Calculated properties

Q: What does optB88-vdW//r2SCAN+rVV10 give for Mo(CO)6 adsorbed on a full inhibitor layer of benzenethiol (bound by PhSH + OH* → C6H5S* + H2O; 2.7 per nm²), less one molecule per cell, on amorphous Al₂O₃ surface with an OH density of 7.2 nm⁻² (supercell area of 1.11 nm²) (remark: not checked against measurements; a better pose may have been missed; one patch of a glass that a learned potential made; the slab has a lower form)?
A: The energy of molecular adsorption, with negative values meaning bound is -0.82 eV.

Task: estimate the GGA-PBEsol result for tetragonal Au2 In1 Zr2 (P4/mbm) (r2SCAN-relaxed structure).
Answer: G/A (ballistic) across (001) 0.488 ×10¹⁵ S/m², G/A (ballistic) across (100) 0.308 ×10¹⁵ S/m², G/A (ballistic) across (110) 0.296 ×10¹⁵ S/m², G/A (ballistic) across (101) 0.475 ×10¹⁵ S/m² and G/A (ballistic) across (111) 0.458 ×10¹⁵ S/m²

Task: estimate the a mean-field microkinetic model on RPBE//rev-vdW-DF2 (worse than guessing on published processes) result for the NbSi₂ film grown by thermal ALD from sequential Nb(CH₃O)₅ and SiH₂Cl₂ exposures, in that order, on Si-terminated NbSi₂(101̄2) (doses: 10 Pa for 2 s then 100 Pa for 10 s, with 5 s purges) (remark: this model missed its lab check; growth from the precursor alone may be false; the model has no sink for the precursor's carbon, so any that stays limits growth; saturation is unsure, as dense layers rebuild the surface; no growth of NbSi2; that may be false, as this functional puts deposition too far uphill).
Answer: net Nb loading per cycle at T = 400 °C 0.00 atoms/nm² and net Si loading per cycle at T = 400 °C 0.00 atoms/nm²

Task: estimate the scalar-relativistic LDA result for a two-atom system of uncharged Cl and Mn in free space (spin-polarized (unrestricted), lowest state found) (remark: unlike r2SCAN's).
Answer: net number of unpaired electrons at 1 Å 2 and net number of unpaired electrons at 1.8 Å 4

Task: estimate the PBE0-D3(BJ)//ωB97X-D3(BJ) result for the gas-phase dissociative electron attachment e⁻ + RhCp(CO)(py) → Rh(CO)(py)⁻ (rearranged) + Cp (py: pyridine) (remark: not checked against measurements).
Answer: thermochemical threshold Eth(0 K) 1.66 eV

Q: What does CCSD(T)//ωB97X-D3(BJ) give for the gas-phase dissociative ionization e⁻ + SnMe → Sn + CH3⁺ + 2 e⁻ (remark: not checked against measurements; an atom's spin-orbit lowering may be too small)?
A: The thermochemical threshold Eth(0 K) is 12.02 eV.

Task: estimate the PBEsol (partly with r2SCAN force constants) + T-matrix and Boltzmann transport result for the Cᵢ defect in MgO (magnesium oxide) (charge state 0, 2 unpaired spins, defect concentration 1e20 cm⁻³) (remark: the same calculation in r2SCAN missed its lab check; leaves out scattering by the defect's spin or reorientation).
Answer: average phonon-defect scattering rate at 2 THz 8.8 ns⁻¹, average phonon-defect scattering rate at 3 THz 68 ns⁻¹, average phonon-defect scattering rate at 4 THz 230 ns⁻¹, average phonon-defect scattering rate at 6 THz 180 ns⁻¹, average phonon-defect scattering rate at 8 THz 190 ns⁻¹ and average phonon-defect scattering rate at 12 THz 210 ns⁻¹

Task: estimate the r2SCAN+rVV10 result for the reaction Cl(g) → Cl(surface) on Si(111) bearing one Cl per top Si atom, following adsorption of 1.7 Cl per nm² (cell area 1.15 nm²) (remark: this method missed its lab check on metals; a rebuilt layer, which a real surface needn't reach).
Answer: coverage-averaged reaction energy, 0 → this coverage -1.75 eV

Task: estimate the LAK result for La in place of Hf in a stack of (001) monoclinic HfO₂ between (001) TaC electrodes (2.6 Å from the terminating plane of the electrode at interface 1, local bonding 1 C + 5 O, density per area 7.5×10¹³ cm⁻²) (remark: one site in one model; includes another atom's leaving its site; another form of the defect shifts it differently; only its sign was checked against measurements).
Answer: ΔΦB,n (> 0 when the effective work function increases) 0.39 eV

Task: estimate the r2SCAN+rVV10 with HSE06 band edges result for the Siᵢ defect in 2H-tungsten disulfide (P6₃/mmc) (remark: a lower state may be missing).
Answer: (2+/+) level relative to the valence band maximum 0.83 eV and (2+/+) level's depth below the conduction band minimum 0.75 eV

Q: What does r2SCAN+rVV10 give for a freestanding polar orthorhombic (Pmn2_1) HfO₂ (011) slab with 4 cation layers (Miller indices based on a 3.4 × 5.1 × 3.8 Å unit cell, unpassivated, surfaces named according to the polarization before relaxation) (remark: not checked against measurements; the film left that phase as it relaxed, and what it became depends on the search)?
A: The ⟨dM–O⟩ for μ_2-O at the positive polar surface is 1.98 Å, the mean QTAIM charge of O with 2 nearest-neighbour cations at the polarisation's positive face is -1.22 e, the ⟨dM–O⟩ for μ_3-O at the positive polar surface is 2.13 Å, the mean QTAIM charge of O with 3 nearest-neighbour cations at the polarisation's positive face is -1.33 e, the ⟨dM–O⟩ for μ_4-O at the positive polar surface is 2.19 Å and the mean QTAIM charge of O with 4 nearest-neighbour cations at the polarisation's positive face is -1.36 e.

Task: estimate the ωB97M-V/SMD//B3LYP-D4 result for the aqueous reaction of [B(OH)F₂-F]⁻ with H2O, aided by HF, that breaks the B–F bond (dissociative mechanism, 3 additional explicit waters, etchant concentration 1 mol/L) (remark: this method missed its lab check; no saddle was found, so a constrained structure stands in for it).
Answer: Eel(TS2, B–O forming) − Eel(separated reactants) 33.6 kJ/mol

Q: What does r2SCAN-D4//ωB97X-D3(BJ) give for the gas-phase DEA reaction TaClBr₂ + e⁻ → TaClBr⁻ + Br (remark: not checked against measurements; a ground state's spin is unsure)?
A: The thermochemical threshold Eth(0 K) is 2.93 eV.

Task: estimate the rev-vdW-DF2 result for the molybdenum (321) surface with adsorbed CO (A = 1.11 nm²) (remark: the surface itself rearranges; at best metastable in rev-vdW-DF2).
Answer: work function at a coverage of 17.1 per nm² 6.20 eV and average net Bader charge on each adsorbate at 17.1 nm^-2 -0.57 e

Q: What does r2SCAN + Boltzmann transport with a constant relaxation time give for hexagonal NaTl (sodium thallide) (P6₃/mmc) (r2SCAN-relaxed structure) (remark: this method missed its lab check on Hall coefficients for a constant mean free path; so anisotropic that a polycrystal's value can lie far from the mean)?
A: The normal Hall coefficient at 295 K (low field along a, negative for n-type conduction) is -82.5 ×10⁻¹⁰ m³/C, the RH (ordinary, B → 0, B ∥ c, T = 295 K, negative if electron-like) is -21.5 ×10⁻¹⁰ m³/C and the direction-averaged initial slope dρ_H/dB of the ordinary Hall resistivity at 295 K (negative if electron-like) is -62.2 ×10⁻¹⁰ m³/C.

Task: estimate the ωB97X-D3(BJ) result for gaseous HfF4(py)⁻ (doublet, anion of: tetrafluoro(pyridine)hafnium).
Answer: ZPE 2.609 eV

Q: What does PBEsol + Boltzmann transport give for MnP-type rhodium silicide (remark: the same calculation in r2SCAN missed its lab check)?
A: The electron-phonon resistivity at 673 K along [100] is 568 uOhm cm, the ρph along the b axis at 673 K is 69.0 uOhm cm, the phonon-limited electrical resistivity along c at 673 K is 164 uOhm cm and the phonon-limited electrical resistivity at 673 K, averaged over directions is 134 uOhm cm.

Task: estimate the TASK on r2SCAN+rVV10 geometries result for a ferroelectric Pca2_1 Hf₀.₅Zr₀.₅O₂(001) film sandwiched between W(110) electrodes under short-circuit conditions (8 cation monolayers, ordered alloy, bcc W epitaxially strained to the film, abrupt interfaces, single domain, cubic fluorite reference for P, modified top interface (outermost cations all Al, 1/2 O vacancies per outermost cation), P directed from the top electrode into the film) (remark: not checked against measurements).
Answer: ΔΦBn (top interface, vs. stoichiometric interface) 0.87 eV

Q: What does binary-encounter-Bethe (BEB) theory on Hartree-Fock orbitals with an ωB97M-V threshold give for gaseous RhCp(C2H4)(CO) (name: carbonyl(cyclopentadienyl)(ethylene)rhodium) (remark: not checked against measurements; Hartree-Fock's electronic state may differ from DFT's)?
A: The total ionization cross section at an incident electron energy of 50 eV is 21.7 Å², the total ionization cross section at an incident electron energy of 70 eV is 23.3 Å², the total ionization cross section at an incident electron energy of 100 eV is 23.0 Å², the total ionization cross section at an incident electron energy of 200 eV is 18.7 Å², the total ionization cross section at an incident electron energy of 500 eV is 11.2 Å² and the total ionization cross section at an incident electron energy of 1000 eV is 6.86 Å².

Q: What does rev-vdW-DF2 give for Cl atom transfer from adsorbed SiHCl₂ to the Si-terminated CoSi₂(111) surface, leaving SiHCl* (remark: not checked against measurements)?
A: The reaction energy E_rxn, non-interacting separate adsorbates is -0.01 eV.

Task: estimate the rev-vdW-DF2 result for subsurface interstitial O under the Pd(100) surface (1.6 O atoms/nm², most stable site 2.15 to 4.3 Å deep).
Answer: max. host atom displacement 0.36 Å and host-lattice distortion energy E_dist 1.19 eV

Q: What does r²SCAN give for slip by 1/2[11̄0] on the (111) plane in cubic SiC (silicon carbide) (F4̄3m) (shuffle set, p = 2×10²⁰ cm⁻³) (remark: not checked against measurements)?
A: The unstable stacking fault energy γ_usf with relaxation only normal to the slip plane is 4139 mJ/m², the u_max/u_slip on the γ-line, with relaxation only perpendicular to the slip plane is 0.5 and the ideal shear strength (atoms relaxed only normal to the slip plane) is 43.99 GPa.

Q: What does B2GP-PLYP-D3(BJ)//ωB97X-D3(BJ) give for the gas-phase ion-pair formation e⁻ + SnCl3(OMe) → SnCl3⁻ + OCH3⁺ (rearranged) + e⁻ (remark: not checked against measurements)?
A: The thermochemical threshold Eth(0 K) is 6.12 eV.

Task: estimate the PBE0-D3(BJ)//ωB97X-D3(BJ) result for the fragmentation of ZnCl into zinc and chlorine atoms in the vapor phase (remark: not checked against measurements).
Answer: bond dissociation energy (BDE) at 0 K 2.22 eV

Q: What does PBE0-D3(BJ)//ωB97X-D3(BJ) give for dissociative electron attachment to gas-phase Ga(AsH₃) giving Ga⁻ + AsH₃ (remark: not checked against measurements; an atom's spin-orbit lowering may be too small)?
A: The thermochemical threshold Eth(0 K) is -0.08 eV.

Q: What does ωB97M-V/C-PCM//B3LYP-D4 give for the aqueous cleavage of the Si-O bond of Si(C3H7)(OH)2-OSiH3 (a cluster model of a low-k film or a silane's monolayer) by water (helped by H3PO4) (3 added explicit waters, c(etchant) = 1 mol/L, direct no-adduct path instead of the lowest path located) (remark: this method missed its lab check)?
A: The ΔG‡(25 °C, largest rise from reactants or any earlier minimum) is 107.8 kJ/mol.

Task: estimate the r2SCAN-D4//ωB97X-D3(BJ) result for the gas-phase reaction Al(CH3)3 + Si(NH2)(OSiH3)3 → Al(CH3)2(NH2) + Si(CH3)(OSiH3)3 (second reactant: a molecular model of an amino group on oxide; surface modeled: silicon oxynitride) (remark: not checked against measurements).
Answer: activation enthalpy at 298 K relative to the separated reactants on the singlet surface 14.0 kJ/mol

Q: What does scalar-relativistic r2SCAN give for a two-atom system of uncharged Be and B in free space (stationary Be atom bombarded by B at the stated lab energy, classical treatment, repulsive wall only, lowest state found) (remark: not checked against measurements)?
A: The nuclear stopping cross section at 220 eV is 96.6 eV Å², the nuclear stopping cross section at 660 eV is 119 eV Å², the nuclear stopping cross section at 2199 eV is 125 eV Å² and the nuclear stopping cross section at 6598 eV is 97.8 eV Å².

Q: What does ωB97M-V//ωB97X-D3(BJ) give for the gas-phase dissociative electron attachment e⁻ + Mo(CO)4(CNMe) → Mo(CO)3(CNMe)⁻ + CO (CNMe: methyl isocyanide) (remark: not checked against measurements)?
A: The thermochemical threshold Eth(0 K) is 0.45 eV.

Task: estimate the GGA-PBEsol result for wurtzite AlN with In on 25% of the cation sites, with the dopants confined to every second basal plane (stress-free, Al36In12N48 cell, single domain) (remark: not checked against measurements).
Answer: elastic stiffness C11 317 GPa, elastic stiffness C12 124 GPa, elastic stiffness C13 102 GPa, elastic stiffness C33 337 GPa and elastic stiffness C44 84 GPa

Task: estimate the HSE06 on r2SCAN geometries result for a Ga atom (bonded to 4 O; 3.37 Å from the defect) at an O vacancy holding one H (charge -1; as H on metal; the missing O was bonded to 3 Ga; nearest metals Ga at 1.9 Å, Ga at 2.0 Å, Ga at 2.6 Å, Ga at 3.2 Å and Ga at 3.4 Å) in amorphous InGaO_x (In/Ga = 1/5) (remark: such values missed their lab check; a learned potential made the glass; metals trap two of the electrons, and in HSE06 such forms are almost never as stable as charge +1).
Answer: quadrupole interaction constant C_Q of the ⁷¹Ga nucleus 20.7 MHz

Q: What does ωB97M-V//ωB97X-D3(BJ) give for gaseous V(OiPr)2 (name: diisopropoxovanadium)?
A: The ground-state multiplicity is 4.